Calculated properties

Task: estimate the r²SCAN result for an In atom (bonded to 5 O; 2.57 Å from the defect) at interstitial H (charge +1; as a hydroxyl; nearest metals Ga at 2.4 Å, In at 2.6 Å, Zn at 3.2 Å, Zn at 3.4 Å and Ga at 3.8 Å) in low-density amorphous InGaZnO4 (5.24 g/cm³) (remark: such values missed their lab check, which had only other elements; a learned potential made the glass; the structure isn't a minimum in HSE06).
Answer: ¹¹⁵In quadrupolar coupling constant C_Q 94 MHz and EFG asymmetry parameter η 0.38